DFT results

crystal  symmetry  functional  volume [Å³ per atom]
ScBi3O6  P21/c  HSE06  14.6
Zn6TeS5  P31m  PET-OMAD-S (machine-learned potential)  20.5
Sc2Sb2Se3S3  Pm  LDA  23.3
Y2Cr3Al  R-3m  PBEsol  16.8